Calculated properties

HSE03 gives Ni3Pt2Co2 in No. 12 (remark: doubtful: it relaxed to a cell whose proportions differ from the given one's by over 8%) a density of states within about 0.2 eV of the Fermi level of 0.344 states/eV per atom, a spin polarisation near the Fermi level of -32.71 % and a largest spin moment on one atom of 2.329 μB. r2SCAN meta-GGA predicts that CuLi7 in No. 65 has a density of states within about 0.2 eV of the Fermi level of 0.347 states/eV per atom. MS-B86bl gives Fe3Cr in No. 59 a density of states within about 0.2 eV of the Fermi level of 1.299 states/eV per atom. TM predicts that WPd7 in I4/mmm (at 1.5 GPa) has a density of states within about 0.2 eV of the Fermi level of 0.739 states/eV per atom. r2SCAN meta-GGA predicts that ordered Tl2S2.5Te0.5 in No. 87 has a density of states within about 0.2 eV of the Fermi level of 0.439 states/eV per atom. DFT (PBEsol) gives AlAu2Cu5 in No. 139 (using the Cu5Zn2Al cell parameters) a density of states within about 0.2 eV of the Fermi level of 0.274 states/eV per atom, a shear modulus (Hill average) of 68.06 GPa, a Young's modulus (Hill average) of 186.6 GPa, an elastic constant C11 of 311.7 GPa, an elastic constant C12 of 224.1 GPa and an elastic constant C13 of 218.4 GPa. LDA (VWN) predicts that FeCo in R-3m has a density of states within about 0.2 eV of the Fermi level of 1.816 states/eV per atom, a mean Fermi velocity of 2.502 10⁵ m/s, a spin polarisation near the Fermi level of 15.22 % and a largest spin moment on one atom of 1.826 μB. As measured, FeCo (CuZn type, Pm-3m) has an ordered moment of 3 μB (for Fe, ordered state). DFT-LDA gives IrAuCs2Cl6 in No. 225 a density of states within about 0.2 eV of the Fermi level of 0.867 states/eV per atom. HSE06 hybrid DFT predicts that CuAuPt4Co2 in No. 99 (+3% equibiaxial strain in (110), other strain components zero) has a density of states within about 0.2 eV of the Fermi level of 0.347 states/eV per atom, a spin polarisation near the Fermi level of -22.78 % and a largest spin moment on one atom of 2.481 μB. WC gives IrPtBa2Sb2 in No. 187 a density of states within about 0.2 eV of the Fermi level of 0.916 states/eV per atom. r2SCAN meta-GGA gives MnFe7 in Im-3m a density of states within about 0.2 eV of the Fermi level of 0.683 states/eV per atom, a spin polarisation near the Fermi level of -61.00 % and a largest spin moment on one atom of 3.434 μB. r2SCAN meta-GGA gives Ge2SnC2 in No. 46 a density of states within about 0.2 eV of the Fermi level of 0.354 states/eV per atom. PBEsol+SOC gives Pd6FeMg in No. 123 a density of states within about 0.2 eV of the Fermi level of 0.899 states/eV per atom, a largest spin moment on one atom of 3.174 μB and a largest orbital moment on one atom, in size of 0.058 μB. DFT (PBEsol) gives Ta3V5 in No. 123 a density of states within about 0.2 eV of the Fermi level of 1.575 states/eV per atom. r2SCAN meta-GGA gives Cu3Sn in P63/mmc (-1.2% biaxial strain in the (11-20) plane) (remark: doubtful) a density of states within about 0.2 eV of the Fermi level of 0.273 states/eV per atom. HISS gives In3Ag3Ni4 in No. 10 a density of states within about 0.2 eV of the Fermi level of 0.314 states/eV per atom.